[RPBE] hexagonal tungsten carbide [P-6m2], WC structure, strained along the (0001) normal, in-plane lattice vectors fixed (remark: past the first instability in r2SCAN): σ_true at 33% tensile strain = 98.3 GPa